Within r²SCAN, S on O's site next to interstitial O in alpha-quartz SiO2 (space group P3221) (charge -2) is found to have a QTAIM charge of a single O atom 3.4 Å away from the defect centre of -1.62 e, a QTAIM charge of a single O atom 3.6 Å away from the defect centre of -1.62 e, a QTAIM charge of a single Si atom 3.7 Å away from the defect centre of 3.05 e, a QTAIM charge of a single O atom 4.0 Å away from the defect centre of -1.61 e, a QTAIM charge of a single Si atom 4.0 Å away from the defect centre of 3.25 e and a QTAIM charge of a single Si atom 4.1 Å away from the defect centre of 3.21 e.